We ran PET-OMat-S (machine-learned potential) on a Co atom occupying a Cu lattice site (6-fold site) in Cu4GaP10 (R3m, #160) (site fraction 1/8) and found that its substitution energy is 0.35 eV.

When a Lu atom occupying a Mg lattice site in spinel magnesium orthogermanate (site fraction 1/8) is calculated with PBEsol, the substitution energy is 0.34 eV.

When an Ir atom occupying a Ru lattice site (site 1 of 2) in Hf5Ru3 (P4/mmm, #123) (site fraction 1/12) is calculated with MS-PBEl (remark: doubtful: it includes the strain energy of another functional's geometry), the substitution energy is -0.48 eV.

We ran SG4 on Pb substituting for Ga in Y3Pd4Ga4 (C2/m) (1 in 12) (remark: doubtful: it includes the strain energy of another functional's geometry) and found that its substitution energy is 1.06 eV.

When a Pb atom occupying an Al lattice site in Ba2Al (I4/mmm, #139) (site fraction 1/9) is calculated with PBEsol, the substitution energy is -0.95 eV.

We ran r2SCAN+SOC on Al substituting for Si in La2Fe2GeSi (P4mm) (1 in 4) and found that its substitution energy is 1.30 eV.

We ran MACE-MPA-0 (machine-learned potential) on a Cd atom occupying an Au lattice site (site 1 of 3) in Ni3Au5 (Cmmm, #65) (site fraction 1/20) and found that its substitution energy is -0.50 eV.

We ran r2SCAN on Mn substituting for Sb (6-fold site) in Sb4Te3 (R-3m) (1 in 28) and found that its substitution energy is -1.01 eV.

We ran LDA on an Al atom occupying a Ga lattice site (next to 1 As and 3 Sb) in InGa3As3Sb (P3m1, #156) (site fraction 1/12) (remark: doubtful: it includes the strain energy of another functional's geometry) and found that its substitution energy is -0.12 eV.

We ran rVV10 on Cl substituting for Se (3-fold site) in Bi10Se3 (R-3m) (1 in 12) and found that its substitution energy is -0.44 eV.

When Au at a substitutional site in hexagonal-diamond germanium (site fraction 1/48) is calculated with LDA (remark: doubtful: it includes the strain energy of another functional's geometry), the substitution energy is 1.01 eV.

When a Fe atom occupying a Ni lattice site (next to 3 B and 10 Ni) in Ni3B (trinickel boride) (P1, #1) (site fraction 1/24) is calculated with r2SCAN (remark: doubtful), the substitution energy is 0.20 eV.

We ran MACE-MPA-0+D3(BJ) (machine-learned potential) on As substituting for S (site 4 of 7) in In8SeS7 (Pm) (1 in 14) (remark: doubtful: it relaxed to a cell whose proportions differ from the given one's by over 8%) and found that its substitution energy is 1.54 eV.

We ran PBEsol on a C atom occupying a N lattice site (next to 6 Hf) in Hf3ZrN4 (P-6m2, #187) (site fraction 1/16) and found that its substitution energy is 2.12 eV.

When a F atom occupying an O lattice site (next to 2 W) in WTiO4 (Pmc2_1, #26) (site fraction 1/16) is calculated with r2SCAN, the substitution energy is 0.87 eV.

When a Sn atom occupying a Si lattice site in CaCo2SiGe (I4mm, #107) (site fraction 1/5) is calculated with MACE-MPA-0 (machine-learned potential), the substitution energy is 1.26 eV.

We ran r2SCAN on a Zr atom occupying a La lattice site in LaY2AlC (P2/m, #10) (site fraction 1/6) and found that its substitution energy is -0.62 eV.

When Mg substituting for Ga (next to 1 In and 3 Se) in InGaSe2 (P-6m2) (1 in 12) is calculated with rVV10, the substitution energy is -0.43 eV.

We ran PET-OMat-S (machine-learned potential) on Zn substituting for Na in NaBeAs (P63/mmc) (1 in 8) and found that its substitution energy is 1.95 eV.

We ran HSE06 on a S atom occupying a N lattice site (site 2 of 2) in ScTi5N6 (C2/m, #12) (site fraction 1/24) (remark: doubtful: it includes the strain energy of another functional's geometry) and found that its substitution energy is 2.73 eV.

When an As atom occupying a Si lattice site in V6RhSi (Pm-3, #200) (site fraction 1/4) is calculated with PBEsol, the substitution energy is 0.31 eV.

When an Au atom occupying a Cu lattice site in Sr3Ni4Cu4 (I-42m, #121) (site fraction 1/12) is calculated with r2SCAN, the substitution energy is -1.06 eV.

When W substituting for Ta (site 1 of 2) in 6R-TaSe2 (R3m) (1 in 8) is calculated with PBEsol (remark: doubtful: it includes the strain energy of another functional's geometry), the substitution energy is 1.62 eV.

We ran HSE06 on an Ir atom occupying a Pt lattice site in PtSi2 (Pnnm, #58) (site fraction 1/8) and found that its substitution energy is -0.10 eV.

We ran PET-MAD-S 1.6 (machine-learned potential) on a Cs atom occupying a Rb lattice site in RbCdCO3F (P-6c2, #188) (site fraction 1/6) and found that its substitution energy is 0.16 eV.

When an As atom occupying a Sb lattice site (site 1 of 2) in Sc8BiSb5 (I-4, #82) (site fraction 1/10) is calculated with PBEsol, the substitution energy is -0.56 eV.

When a Ge atom occupying a Tl lattice site in CaTl2O4 (Cmcm, #63) (site fraction 1/12) is calculated with PBEsol, the substitution energy is -2.55 eV.

When a Se atom occupying a Te lattice site (4-fold site) in Ir3Te8 (R-3, #148) (site fraction 1/32) is calculated with optB88-vdW (remark: doubtful: it includes the strain energy of another functional's geometry), the substitution energy is 0.08 eV.

When a Ga atom occupying a Ge lattice site (site 2 of 4) in SnGe5 (C222_1, #20) (site fraction 1/20) is calculated with HSE06 (remark: doubtful: it includes the strain energy of another functional's geometry), the substitution energy is 0.21 eV.

When a C atom occupying an O lattice site (site 3 of 3) in CaV2O6 (calcium metavanadate) (C2/m, #12) (site fraction 1/18) is calculated with SCAN (remark: doubtful: it includes the strain energy of another functional's geometry), the substitution energy is 8.39 eV.

We ran r2SCAN+SOC on a C atom occupying a B lattice site in CrB-type tungsten monoboride (site fraction 1/14) (remark: doubtful: it includes the strain energy of another functional's geometry) and found that its substitution energy is 2.95 eV.

When a F atom occupying an O lattice site in Cs3PtO4 (I4/mmm, #139) (site fraction 1/16) is calculated with SevenNet-l3i5 (machine-learned potential), the substitution energy is -2.45 eV.